With r2SCAN+rVV10, we obtain for TlSnF3 (space group Pc) a formation energy from the elements of -2.25 eV atom⁻¹.
With PBE, we obtain for YHTe (space group P-6m2) a formation energy from the elements of -1.17 eV atom⁻¹.